Within HSE06, an In atom (bonded to 1 H at 2.11 Å and 3 As at 2.56 to 2.58 Å; bonded to the added H; 8.0 Å into the In0.5Ga0.5As from the interface) at interstitial H (charge +1; 9.0 Å into the In0.5Ga0.5As from the interface) in a stack of Al2O3 on As-terminated In0.5Ga0.5As(001) (remark: one small model of the interface; the alloy is an ordered stand-in) is found to have a ground-state intrinsic atomic orbital (IAO) charge on the indium atom of 0.35 e.